Calculated properties

r2SCAN gives Cs4MgTl4Sn8 in Immm a net spin moment of 0.00 μ_B/atom.
r2SCAN predicts that ZrNiAg2 in No. 63 has a net spin moment of 0.00 μ_B/atom.
r2SCAN gives CrB-type ScSi a net spin moment of 0.00 μ_B/atom.
r²SCAN+U predicts that Fe11O16 in No. 166 has a net spin moment of 0.96 μ_B/atom.